r2SCAN gives MgAl2Ge2 (P-3m1) a density of 3.79 g/cm³, an energy above competing phases of -26 meV/atom, a cohesive energy of 3.46 eV/atom and a states at Fermi level of 0.09 per eV per atom.
r2SCAN+rVV10 gives ZnC2PH6Cl (Cmc21) a density of 1.96 g/cm³, an energy above competing phases of 41 meV/atom and a cohesive energy of 3.64 eV/atom.
r2SCAN gives ZrSb (Cmcm) a density of 7.44 g/cm³, an energy above competing phases of -47 meV/atom, a cohesive energy of 4.93 eV/atom and a states at Fermi level of 0.63 per eV per atom.
r2SCAN+rVV10 predicts that MgSc2Te4 (Fd-3m) has a density of 4.74 g/cm³, an energy above competing phases of 8 meV/atom and a cohesive energy of 4.21 eV/atom.